{"compound": "orthorhombic W₂TiMoS₈", "space_group": "Pmm2", "system": "sulfur-site arsenic (next to 2 Mo and 1 W), 1-in-32 replacement", "method": "GGA-PBEsol", "remark": "doubtful: it includes the strain energy of another functional's geometry", "ΔE_sub [eV]": 2.11}
{"compound": "monoclinic Ga₆PAs₅", "space_group": "Pm", "system": "gallium-site tin (site 3 of 6), 1-in-12 replacement", "method": "GGA-PBEsol", "remark": "doubtful", "ΔE_sub [eV]": 1.21}
{"compound": "tetragonal Cs₂SbOF₅", "space_group": "I4mm", "system": "cesium-site potassium, 1-in-8 replacement", "method": "PET-MAD-S 1.6 (machine-learned potential)", "ΔE_sub [eV]": 0.34}
{"compound": "orthorhombic perovskite ZnGeO₃", "system": "germanium-site cobalt, 1-in-8 replacement", "method": "r²SCAN", "remark": "doubtful: the run may have ended in a false, metastable or unconverged electronic or spin state", "ΔE_sub [eV]": 3.18}
{"compound": "BaCu2P2", "space_group": "Cmme", "system": "As substituting for P (4-fold site), 1 in 12", "method": "PET-OMat-S (machine-learned potential)", "ΔE_sub [eV]": 0.00}
{"compound": "monoclinic Na₂BiSbO₄", "space_group": "C2", "system": "oxygen-site chlorine (3-fold site), 1-in-16 replacement", "method": "SevenNet-0 (machine-learned potential)", "ΔE_sub [eV]": 0.70}
{"compound": "α-NbPd₃", "system": "palladium-site rhenium (site 1 of 2), 1-in-27 replacement", "method": "GGA-PBEsol", "ΔE_sub [eV]": 1.36}
{"compound": "trigonal CoAl₆Si₂", "space_group": "P31m", "system": "silicon-site germanium, 1-in-12 replacement", "method": "PET-OMat-S (machine-learned potential)", "ΔE_sub [eV]": 0.00}